DFT results

Calculations on rhombohedral TaHSeS (R3m) with r²SCAN+rVV10 shifted to the HSE06 gap yield a long-wavelength index of refraction of 3.07, an electronic contribution to the dielectric constant of 9.43, a 589 nm refractive index of 3.36, a long-wavelength birefringence of 0.310, an optical birefringence at 589 nm of 0.421 and an energy at which direct absorption first reaches 1 per micrometre of 2.78 eV. Calculations on monoclinic VOF<sub>3</sub> (vanadium oxytrifluoride) (P2<sub>1</sub>/c) with r²SCAN+rVV10 shifted to the HSE06 gap yield a long-wavelength index of refraction of 1.76, an electronic contribution to the dielectric constant of 3.09, a 589 nm refractive index of 1.79, a long-wavelength birefringence of 0.202, an optical birefringence at 589 nm of 0.216 and an Abbe value of 33. Calculations on triclinic C<sub>22</sub>H<sub>36</sub>N<sub>4</sub>O<sub>8</sub> (P-1) with r²SCAN+rVV10 shifted to the HSE06 gap yield a long-wavelength index of refraction of 1.65, an electronic contribution to the dielectric constant of 2.73, a 589 nm refractive index of 1.68, a long-wavelength birefringence of 0.182, an optical birefringence at 589 nm of 0.210 and an Abbe value of 34. Calculations on monoclinic C<sub>5</sub>H<sub>10</sub>N<sub>2</sub>O (Cc) with r²SCAN+rVV10 shifted to the HSE06 gap yield a long-wavelength index of refraction of 1.62, an electronic contribution to the dielectric constant of 2.61, a 589 nm refractive index of 1.64, a long-wavelength birefringence of 0.155, an optical birefringence at 589 nm of 0.166 and an Abbe value of 40. With r²SCAN+rVV10 shifted to the HSE06 gap, we obtain for triclinic C<sub>24</sub>H<sub>27</sub>N<sub>3</sub>O<sub>8</sub>SZn (P1) a long-wavelength index of refraction of 1.78, an electronic contribution to the dielectric constant of 3.17, a 589 nm refractive index of 1.85, a long-wavelength birefringence of 0.367, an optical birefringence at 589 nm of 0.480 and an Abbe value of 13. Calculations on orthorhombic CsLi<sub>2</sub>TaSe<sub>4</sub> (Ama2) with r²SCAN+rVV10 shifted to the HSE06 gap yield a long-wavelength index of refraction of 2.13, an electronic contribution to the dielectric constant of 4.55, a 589 nm refractive index of 2.26, a long-wavelength birefringence of 0.032, an optical birefringence at 589 nm of 0.044 and an Abbe value of 11. With r²SCAN+rVV10 shifted to the HSE06 gap, we obtain for triclinic Li<sub>2</sub>SrZrCl<sub>8</sub> (P-1) a long-wavelength index of refraction of 1.75, an electronic contribution to the dielectric constant of 3.06, a 589 nm refractive index of 1.78, a long-wavelength birefringence of 0.051, an optical birefringence at 589 nm of 0.060 and an Abbe value of 29. Calculations on monoclinic C<sub>10</sub>H<sub>5</sub>Cl<sub>4</sub>NS<sub>2</sub> (P2<sub>1</sub>) with r²SCAN+rVV10 shifted to the HSE06 gap yield a long-wavelength index of refraction of 1.89, an electronic contribution to the dielectric constant of 3.59, a 589 nm refractive index of 1.96, a long-wavelength birefringence of 0.410, an optical birefringence at 589 nm of 0.478 and an Abbe value of 17. With r²SCAN+rVV10 shifted to the HSE06 gap, we obtain for La4SeS5 (Immm) a long-wavelength index of refraction of 2.44, an electronic contribution to the dielectric constant of 5.97, a 589 nm refractive index of 2.64, a long-wavelength birefringence of 0.016, an optical birefringence at 589 nm of 0.073 and an energy at which direct absorption first reaches 1 per micrometre of 2.34 eV. Calculations on KNaWBr6 (P-31c) with r²SCAN+U+rVV10 shifted to the HSE06 gap yield a long-wavelength index of refraction of 1.97, an electronic contribution to the dielectric constant of 3.89, a 589 nm refractive index of 2.06, a long-wavelength birefringence of 0.002, an optical birefringence at 589 nm of 0.137 and an energy at which direct absorption first reaches 1 per micrometre of 1.38 eV. Calculations on triclinic CaMn<sub>2</sub>Si<sub>4</sub>O<sub>12</sub> (P1) with r²SCAN+U shifted to the HSE06 gap yield a long-wavelength index of refraction of 1.77, an electronic contribution to the dielectric constant of 3.15, a 589 nm refractive index of 1.83, a long-wavelength birefringence of 0.144, an optical birefringence at 589 nm of 0.188 and an energy at which direct absorption first reaches 1 per micrometre of 2.62 eV. Calculations on orthorhombic Ba<sub>2</sub>InGaSe<sub>5</sub> (Cmc2<sub>1</sub>) with r²SCAN+rVV10 shifted to the HSE06 gap yield a long-wavelength index of refraction of 2.53, an electronic contribution to the dielectric constant of 6.42, a 589 nm refractive index of 2.83, a long-wavelength birefringence of 0.112, an optical birefringence at 589 nm of 0.146 and an energy at which direct absorption first reaches 1 per micrometre of 2.18 eV. Calculations on monoclinic Na<sub>4</sub>MgGe<sub>2</sub>Se<sub>6</sub> (C2) with r²SCAN shifted to the HSE06 gap yield a long-wavelength index of refraction of 2.31, an electronic contribution to the dielectric constant of 5.32, a 589 nm refractive index of 2.46, a long-wavelength birefringence of 0.137, an optical birefringence at 589 nm of 0.137 and an Abbe value of 9.8. Calculations on Ba2Mn(AsO4)2 (P-1) with r²SCAN+U shifted to the HSE06 gap yield a long-wavelength index of refraction of 1.76, an electronic contribution to the dielectric constant of 3.11, a 589 nm refractive index of 1.79, a long-wavelength birefringence of 0.062, an optical birefringence at 589 nm of 0.065 and an Abbe value of 45. Calculations on tetragonal TbCrO<sub>4</sub> (terbium chromate(V)) (I4<sub>1</sub>/a) with r²SCAN+U shifted to the HSE06 gap yield a long-wavelength index of refraction of 2.20, an electronic contribution to the dielectric constant of 4.86, a 589 nm refractive index of 2.31, a long-wavelength birefringence of 0.103, an optical birefringence at 589 nm of 0.126 and an energy at which direct absorption first reaches 1 per micrometre of 2.60 eV. Calculations on trigonal Ba<sub>2</sub>SnTe<sub>3</sub> (P-3m1) with r²SCAN+rVV10 shifted to the HSE06 gap yield a long-wavelength index of refraction of 2.88, an electronic contribution to the dielectric constant of 8.32, a 589 nm refractive index of 3.45, a long-wavelength birefringence of 0.119, an optical birefringence at 589 nm of 0.220 and an energy at which direct absorption first reaches 1 per micrometre of 2.20 eV. With r²SCAN+rVV10 shifted to the HSE06 gap, we obtain for CdTl2SnPo4 (I-42m) a long-wavelength index of refraction of 4.04, an electronic contribution to the dielectric constant of 16.3, a 589 nm refractive index of 4.04, a long-wavelength birefringence of 0.169, an optical birefringence at 589 nm of 0.014 and an energy at which direct absorption first reaches 1 per micrometre of 0.86 eV. Calculations on monoclinic K<sub>4</sub>NpPu<sub>3</sub>O<sub>12</sub> (C2/m) with r²SCAN shifted to the HSE06 gap yield a long-wavelength index of refraction of 2.34, an electronic contribution to the dielectric constant of 5.47, a 589 nm refractive index of 2.98, a long-wavelength birefringence of 0.082, an optical birefringence at 589 nm of 0.451 and an energy at which direct absorption first reaches 1 per micrometre of 2.04 eV. Calculations on monoclinic KIn<sub>3</sub>S<sub>5</sub> (C2/m) with r²SCAN shifted to the HSE06 gap yield a long-wavelength index of refraction of 2.44, an electronic contribution to the dielectric constant of 5.95, a 589 nm refractive index of 2.61, a long-wavelength birefringence of 0.049, an optical birefringence at 589 nm of 0.055 and an energy at which direct absorption first reaches 1 per micrometre of 2.76 eV. Calculations on rhombohedral SrZrO<sub>3</sub> (strontium zirconate) (R-3) with r²SCAN shifted to the HSE06 gap yield a long-wavelength index of refraction of 1.91, an electronic contribution to the dielectric constant of 3.63, a 589 nm refractive index of 1.94, a long-wavelength birefringence of 0.052, an optical birefringence at 589 nm of 0.056 and an Abbe value of 42. Calculations on orthorhombic Ba<sub>3</sub>GaAs<sub>3</sub> (Cmce) with r²SCAN+rVV10 shifted to the HSE06 gap yield a long-wavelength index of refraction of 3.00, an electronic contribution to the dielectric constant of 8.97, a 589 nm refractive index of 3.56, a long-wavelength birefringence of 0.142, an optical birefringence at 589 nm of 0.191 and an energy at which direct absorption first reaches 1 per micrometre of 1.25 eV. Calculations on monoclinic ordered Rb<sub>0.5</sub>Li<sub>0.5</sub>BiMo<sub>2</sub>O<sub>8</sub> (C2/c) with r²SCAN shifted to the HSE06 gap yield a long-wavelength index of refraction of 2.20, an electronic contribution to the dielectric constant of 4.82, a 589 nm refractive index of 2.28, a long-wavelength birefringence of 0.059, an optical birefringence at 589 nm of 0.074 and an Abbe value of 20. Calculations on rhombohedral K<sub>3</sub>Na<sub>3</sub>MnCl<sub>8</sub> (R-3m) with r²SCAN+U+rVV10 shifted to the HSE06 gap yield a long-wavelength index of refraction of 1.59, an electronic contribution to the dielectric constant of 2.52, a 589 nm refractive index of 1.61, a long-wavelength birefringence of 0.005, an optical birefringence at 589 nm of 0.005 and an Abbe value of 47. Calculations on Ba4FeTi2O10 (Cmce) with r²SCAN+U shifted to the HSE06 gap yield a long-wavelength index of refraction of 2.11, an electronic contribution to the dielectric constant of 4.47, a 589 nm refractive index of 2.19, a long-wavelength birefringence of 0.068, an optical birefringence at 589 nm of 0.079 and an Abbe value of 20.